Calculations on Rh self-diffusion along the Σ3 (112)[1-10] symmetric tilt grain boundary in fcc Rh with RPBE (remark: the same calculation in r2SCAN missed its lab check) yield a migration activation energy of Rh monovacancies along [11̄0] of 0.82 eV, a migration activation energy of Rh monovacancies along [111̄] of 0.62 eV, a Rh SIA migration energy along [11̄0] of 0.41 eV and a Rh SIA migration energy along [111̄] of 0.42 eV. With RPBE, we obtain for Rh self-diffusion along the coincidence interface of Rh(111) with Al-terminated α-Al2O3(0001) (matched at 3:1 surface cells, rotated by 30°, Al2O3 strained by -2.2% and -2.2%) (remark: the same calculation in r2SCAN missed its lab check; an idealized interface; the cell's two interfaces act on each other across the thin layer) a migration activation energy of Rh monovacancies along [1̄01] of 1.46 eV, a migration activation energy of Rh monovacancies along [12̄1] of 1.46 eV, a Rh SIA migration energy along [1̄01] of 1.32 eV and a Rh SIA migration energy along [12̄1] of 1.32 eV. With RPBE, we obtain for Rh self-diffusion along the coincidence interface of Rh(111) with O-terminated α-quartz SiO2(0001) (matched at 13:4 surface cells, rotated by 13.9°, SiO2 strained by -1.5% and -1.5%) (remark: the same calculation in r2SCAN missed its lab check; an idealized interface) a migration activation energy of Rh monovacancies along [1̄01] of 1.60 eV and a migration activation energy of Rh monovacancies along [12̄1] of 1.60 eV. With rev-vdW-DF2, we obtain for Rh self-diffusion along the coincidence interface of Rh(111) with two sheets of graphene (matched at 13:16 surface cells, rotated by 13.9°, graphene strained by -1.6% and -1.6%) (remark: the same calculation in r2SCAN missed its lab check; an idealized interface) a migration activation energy of Rh monovacancies along [1̄01] of 1.40 eV, a migration activation energy of Rh monovacancies along [12̄1] of 1.40 eV, a Rh SIA migration energy along [1̄01] of 0.80 eV and a Rh SIA migration energy along [12̄1] of 0.80 eV.